First-principles data

DFT-r2SCAN gives the FeB₄–α-Ga₂O₃(0001) interface an interfacial energy of 0.75 J m-2.
r²SCAN+rVV10 predicts that Ta₃N₅(001) with a SrBi₂O₄(100) overlayer has a work of interfacial separation of 1.15 J m-2, a shortest nearest-neighbour distance across the interface of 1.97 Å and an interface dipole potential of -2.09 eV.
DFT-r2SCAN gives the Ta₃B₄–SiGe(110) interface an interfacial energy of 1.46 J m-2.
r²SCAN+rVV10 with HSE06 band edges gives Fe(110) bonded to rutile-type SiO₂(100) a φBn of 3.65 eV.
r²SCAN+rVV10 with HSE06 band edges predicts that a film of PrHg(100) on Cu₂ZnSnS₄(100) (remark: this method failed a lab check: a barrier's change between two metals on one substrate; 4f levels left out) has a φBn of 0.23 eV and a φBp of 1.10 eV.
HSE06+SOC predicts that the InGaAs (In fraction 0.75)/AlGaSb (Al fraction 0.3125) heterojunction, strained to GaSb (110) has a conduction band step from In₀.₇₅Ga₀.₂₅As to Al₀.₃₁₂₅Ga₀.₆₈₇₅Sb of 1.280 eV, a valence band step from Al₀.₃₁₂₅Ga₀.₆₈₇₅Sb to In₀.₇₅Ga₀.₂₅As of -0.415 eV, a calculated band gap Eg of In₀.₇₅Ga₀.₂₅As of 0.118 eV and a calculated band gap Eg of Al₀.₃₁₂₅Ga₀.₆₈₇₅Sb of 0.983 eV.
r²SCAN+rVV10 gives Hf(101̄1) with a Pd₂Ge(112̄1) overlayer a work of interfacial separation of 3.96 J m-2, a shortest nearest-neighbour distance across the interface of 2.67 Å and a contact potential difference Φ(Pd₂Ge) − Φ(Hf) of 0.94 eV.
HSE06+SOC predicts that GaN/In0.0625Al0.4375Ga0.5N on GaN(0001) has a conduction band step from GaN to In₀.₀₆₂₅Al₀.₄₃₇₅Ga₀.₅N of 0.317 eV, a calculated band gap Eg of GaN of 3.223 eV and a calculated band gap Eg of In₀.₀₆₂₅Al₀.₄₃₇₅Ga₀.₅N of 3.827 eV.
r²SCAN+rVV10 with HSE06 band edges gives monolayer WS2 on Cr(100) (remark: the sheet didn't stay whole; this method failed a lab check: a barrier's change between two contacts, against spectra) a φBn of 0.922 eV and a φBp of 1.144 eV.
r²SCAN+rVV10 gives AlP(100) with a CuAl(101̄) overlayer a shortest nearest-neighbour distance across the interface of 2.29 Å and an interface dipole potential of -0.02 eV.
r²SCAN+rVV10 with HSE06 band edges gives ferroelectric orthorhombic ZrO₂(100)/LuNbO₄(010) a valence band step from LuNbO₄ to ZrO₂ of 0.31 eV and a conduction band step from LuNbO₄ to ZrO₂ of 0.61 eV.
r²SCAN+rVV10 predicts that ZnTe(100)/MgGeAs₂(001) (remark: not checked against measurements) has a valence band step from MgGeAs₂ to ZnTe of 0.43 eV and a conduction band step from MgGeAs₂ to ZnTe of 0.80 eV.
r²SCAN+rVV10 gives BaSnF₆(011̄2) with a Lu₂O₃(110) overlayer a work of interfacial separation of 1.71 J m-2, a shortest nearest-neighbour distance across the interface of 2.00 Å and an interface dipole potential of -1.70 eV.
r²SCAN with HSE06 band edges predicts that the YSi–GaAs(100) interface (remark: this method failed a lab check: a barrier's change between two contacts on one III–V crystal; this method failed a lab check: a barrier's change between two nitrides or other such compounds on Si or Ge) has a φBn of 0.33 eV and a φBp of 0.90 eV.
DFT-r2SCAN predicts that the a-Al₂O₃/Cu interface (remark: a learned potential made the glass) has a work function of the metal surface exposed by separating the interface of 4.297 eV and a W_sep (unrelaxed) of 1.104 J m-2.
r²SCAN+rVV10 with HSE06 band edges gives Cu₂CdSnTe₄(103)/CrN(100) a valence band step from CrN to Cu₂CdSnTe₄ of 0.70 eV and a conduction band step from CrN to Cu₂CdSnTe₄ of -0.40 eV.
r²SCAN+rVV10 with HSE06 band edges predicts that NiAl(110) bonded to LiF(110) has a φBn of 5.67 eV.
r²SCAN+rVV10 gives Pt₃Si(111̄) with an AlB2-type YSi₂(101̄0) overlayer a work of interfacial separation of 3.57 J m-2, a shortest nearest-neighbour distance across the interface of 2.35 Å and a contact potential difference Φ(YSi₂) − Φ(Pt₃Si) of -0.79 eV.
r²SCAN+rVV10 predicts that AgGaS₂(110)/GaP(110) (remark: this method missed its lab check) has a valence band step from GaP to AgGaS₂ of -0.14 eV and a conduction band step from GaP to AgGaS₂ of -0.34 eV.
dielectric-dependent PBE0 predicts that a-Ba₀.₆Al₀.₄O₀.₇₃N₀.₃₁ in contact with GaN (remark: a learned potential made the glass) has a calculated forbidden gap width of the dielectric of 2.968 eV.
r²SCAN with HSE06 band edges predicts that the VP–β-Ga₂O₃(100) interface (remark: this method failed its lab check) has a φBn of 0.00 eV and a φBp of 4.19 eV.
DFT-r2SCAN gives the HfOs–GaN(101̄0) interface an interfacial energy of 0.88 J m-2.
r²SCAN+rVV10 with HSE06 band edges predicts that MgO(100)/AlN(101̄0) (remark: this method missed its lab check) has a valence band step from AlN to MgO of -1.10 eV and a conduction band step from AlN to MgO of -0.05 eV. When the interface of AlN with MgO is measured, the valence band offset is 0.2 eV (AlN's edge is the higher, film, XPS) and the conduction band offset is 1.5 eV (MgO's edge is the higher, film, XPS).
DFT-r2SCAN gives a-Hf₀.₈P₀.₂O₂.₁ in contact with WSe₂ monolayer (remark: a learned potential made the glass; this method failed its lab check) a ρ (insulator) of 6.860 g/cm^3 and an optical permittivity of the dielectric of 3.369.